Simulation summary

Formula	Space group	Case	Functional	Distance from the Rh atom to its nearest neighbour, P (charge +2) [Å]	Displacement of the Rh atom from the lattice site (charge +2) [Å]	Distance from the Rh atom to its nearest neighbour, P (charge +1) [Å]	Displacement of the Rh atom from the lattice site (charge +1) [Å]	Distance from the Rh atom to its nearest neighbour, P (charge -1) [Å]	Displacement of the Rh atom from the lattice site (charge -1) [Å]
GaAl3P4	P-43m	Rh on Al's site, an ordered alloy	r²SCAN	2.28	0.02	2.30	0.06	2.35	0.01